Simulation summary

transition-state theory on r2SCAN+rVV10 gives the etch step (*O)2SiF2 + HCl(g) → (*O)SiClF2 + *OH (HCl breaking the Si-O back bond; once the site has reacted with 1 HF) on α-cristobalite SiO2(101) with 4.9 NH2 per nm² (1.63 nm² cell) (remark: this method missed its lab check on barriers; the surface is metastable, as it has a lower form) a log₁₀ of the barrier-crossing rate (s⁻¹ per free site) from the gas phase at 250 °C and 1 Torr of -7.2 and a log₁₀ of the barrier-crossing rate (s⁻¹ per free site) from the gas phase at 600 °C and 1 Torr of -3.5. LAK on r2SCAN geometries gives an H on metal at interstitial H (charge -1) in amorphous In-Ga-Zn oxide (In:Ga:Zn = 2:1:1) (remark: such values missed their lab check, which had only other elements; a learned potential made the glass; some sites aren't minima in HSE06; some sites include a lasting rearrangement of the glass; most sites probably have a lower form) a ²H nuclear quadrupole coupling constant C_Q (mean absolute value, 32 sites) of 0.061 MHz, a min. absolute ²H QCC (C_Q, 32 sites) of 0.032 MHz, a largest ²H NMR quadrupolar coupling magnitude C_Q in a set of 32 sites of 0.087 MHz, a 1σ spread in the magnitude of C_Q(²H) across 32 sites of 0.015 MHz, a site-averaged ²H quadrupolar coupling magnitude abs(C_Q) over 4 sites bonded to 1 In of 0.059 MHz and a site-averaged ²H quadrupolar coupling magnitude abs(C_Q) over 7 sites bonded to 2 In of 0.063 MHz. ωB97M-V/SMD//B3LYP-D4 gives Ge–Ge oxidation by H₂SO₅(aq) in the Ge(GeH₃)(OH)₂-GeH₃ cluster model of Ge (stepwise oxidation mechanism, with 3 additional explicit waters, etchant as a preformed complex at 1 M) (remark: this method missed its lab check; no saddle was found, so a constrained structure stands in for it) a relative electronic energy of TS1 (Ge–O formation and H transfer, separated reactants set to zero) of 0.0 kJ mol⁻¹. PBEsol ΔSCF on r2SCAN+rVV10 geometries predicts that a C atom (in C2H6In; bonded to 3 H and In; one of 2 alike) of the adsorbed product of the step O-H* + InMe3 → O-InMe2* + CH4 on GaAs(110), with one OH on each top Ga and one H on each top As (coverage 0.74 per nm²) (remark: not checked against measurements; the surface is metastable, as it has a lower form; the product may have lower forms) has a C 1s CLS (ref.: C bonded to 3 H and In in InMe3 gas) of -1.16 eV. r2SCAN+rVV10 gives the band of the C-H stretch of CH bonded to two C and W (the 2nd highest in wavenumber of 3 such; one mode per cell) at the reacting site after the step aniline → NHPh* + H* (aniline dissociates at a bond to H) on W(110) (clean) (cell covering 1.1 square nanometres) (remark: the product may have lower forms) a d_avg of the bonds involved in the stretching mode of 1.087 Å and a longitudinal Cartesian force constant between the bonded atoms of 31.6 eV/Å². r2SCAN on HSE06 geometries predicts that B on C's site next to Si on C's site in C [Fd-3m] (charge 0, spin 1/2, about C3v symmetry, nucleus: C with 3 C at 1.52 to 1.53 Å and 1 Si at 1.73 Å, 2.9 Å from the atom with the most spin, mean of 3 alike) has a Voronoi atomic spin population ρ of 0.022 electrons. r2SCAN predicts that Zr at the (20-21)[1-210] symmetric tilt grain boundary of hcp Ru (most open Ru substitutional site, solute coverage 1/0.72 nm⁻²) (remark: this method missed its lab check) has an E_seg vs. substitutional solute in bulk Ru (E_seg < 0: segregation favored) of -0.99 eV. RPBE ΔSCF on r2SCAN+rVV10 geometries gives an F atom (in C4F3; bonded to C; one of 3 alike) of reacted hexafluorobutadiene (split into C4F3 (on Si and Ti) and 3 × F (on Ti)) on bare C54-TiSi2(001) (coverage 0.64 per nm²) (remark: not checked against measurements; the thin slab distorts; the surface is metastable, as it has a lower form; other products may be lower) a ΔEB(F 1s) + Φ(adsorbate-free surface), relative to the average over 6 F bonded to C in gaseous C₄F₆ of -4.42 eV. harmonic transition-state theory on RPBE//rev-vdW-DF2 predicts that the reaction NiCp2* → Ni(cyclo[CCHCHCHCH])(Cp)* + H* on Ni/Si-terminated NiSi(111) precovered with 2.6 N(CH3)2 per nm² (1.54 nm² of surface per periodic cell) (remark: any barrier to entering the layer is left out; may be too fast, as any rise to the separated fragments isn't counted) has a log10(sr) at 300 °C, with sr the reactive sticking coefficient without blocking by the layer of -17.9. r2SCAN predicts that an O atom (bonded to 4 In; 3.90 Å from the defect) at an O vacancy with one H 3.6 Å away (charge -1; as H on metal; the missing O was bonded to 3 In and 1 Zn; the metals nearest to the vacant site are In at 1.7 Å, In at 2.0 Å, In at 2.3 Å, In at 3.5 Å and In at 3.9 Å) in amorphous In-Ga-Zn oxide (In:Ga:Zn = 10:1:1) (remark: not checked against measurements; a learned potential made the glass; it may ionize in a larger cell; metals trap two of the electrons, and in HSE06 such forms are almost never as stable as charge +1; without the cell's charged background, about 0.2 eV higher per unit of positive charge; with the core hole its sign may differ) has an initial-state O 1s core-level binding energy shift relative to the O average in the defect-free film of -0.04 eV and a change in the atom's initial-state O 1s binding energy on introducing the defect of 0.01 eV. ωB97M-V/SMD//B3LYP-D4 gives the aqueous cleavage of the Ge-N bond of GeF3-NHGe(OH)3 (a cluster model of the oxidised surface of a nitride of Ge) by water (3 further explicit waters, in pure water, associative path) (remark: this method missed its lab check; in ωB97M-V/SMD it lies below a neighboring minimum, so is no barrier from that side) a Gibbs free energy of the second transition state (H transfer) relative to the separated reactants at 25 °C of -22.7 kJ mol⁻¹. r2SCAN predicts that a Ru substitutional on Cd in cadmium telluride (N↑ − N↓ equivalent to 0 μB at q = +2 and 1 μB at q = +1) (remark: such values missed their lab check) has a Franck–Condon shift dFC in charge state +2, from the geometry of charge state +1 of 0.21 eV, a SHR in charge state +2, from the geometry of charge state +1 of 25, an accepting-mode phonon energy ħΩ for charge state +2, along the +2/+1 configuration coordinate of 8 meV, a Franck–Condon shift dFC in charge state +1, from the geometry of charge state +2 of 0.22 eV, a SHR in charge state +1, from the geometry of charge state +2 of 25 and an accepting-mode phonon energy ħΩ for charge state +1, along the +2/+1 configuration coordinate of 8 meV.